Simulation summary

- Na2BeGeSe3S (P1), +1.5% biaxial strain in the (001) plane, other dimensions held: HSE06 theoretical smallest direct gap 3.155 eV
- MgCuAgSiSe4 (I-4): r2SCAN hole mass (harmonic mean over directions) 0.429 m_e, highest zone-centre vibration of the computed cell 403.2 cm⁻¹, energy of mixing from MgCu2SiSe4 and MgAg2SiSe4 in the I-42m structure 4.053 meV/atom
- Lu$_{7}$InO$_{12}$ (Pm): AK13 mean electronic relative permittivity 4.421, long-wavelength refractive index (mean over directions) 2.103
- Mg$_{3}$Cd$_{5}$S$_{5}$Te$_{3}$ (P3m1): PET-OMat-S (machine-learned potential) formation energy -0.78 eV per atom
- cubic perovskite CsYbCl3 (Pm-3m): HSE06 theoretical smallest direct gap 3.167 eV
- Al$_{2}$PSb (P-4m2), -1% (110) biaxial strain: r2SCAN strain normal to the (110) plane 0.940 %
- CoPd$_{3}$ (P4/mmm): r2SCAN net magnetic moment 0.75 μB per atom [observed: CoPd3 (phase not stated): saturation moment per atom = 0.85 μB (extrapolated to 0 K and infinite field, magnetic induction)]
- Rb$_{2}$KTlI$_{4}$ (P2/m), under uniaxial strain of +1.2% in the [100] direction: LDA (VWN) theoretical smallest direct gap 3.277 eV